At the HSE06 level, Be_Al in tetragonal Al2 As1 Sb1 (No. 115) (chemically ordered alloy) (remark: spin-orbit coupling matters here, and is left out; may be too deep; not checked against measurements) shows a (0/−) charge transition level above the VBM of 0.21 eV and a (0/−) charge transition level below the CBM of 1.13 eV.